Formula	Space group	Method	Remark	Mixing enthalpy with respect to P-4m2 Zr2IrPtCu2Al2 and P-4m2 Zr2CoPtCu2Al2 [meV per atom]
Al4Cu4Pt2IrCoZr4	I-42m	hybrid DFT (HSE06)	doubtful: it includes the strain energy of another functional's geometry	-2.888